Simulation summary

GGA-PBE predicts that Al1 In1 N7 Sc4 Y1 [#44] (remark: doubtful: the cell and its end members may not have kept one structure) has an energy of mixing from Y2Sc4AlN7 and In2Sc4AlN7 in the Imm2 structure of 8.328 meV/atom.